r²SCAN+rVV10 gives the band of the symmetric Si-H stretch of SiH2 bonded to C and Ge (one mode per cell) at the reacting site after the step SiH3CH3(g) → SiH2CH3* + H* (at neighbouring atoms of two dimers in one row (bare Si and bare Ge)) on (2×1) reconstruction of clean Si(001) (2.4 nm² supercell) (remark: the product may have lower forms) a harmonic wavenumber of 2201 cm⁻¹, an anharmonic wavenumber estimated from a Morse potential of 2124 cm⁻¹ and a harmonic frequency ω of the deuterated analog (D for H) of 1575 cm⁻¹.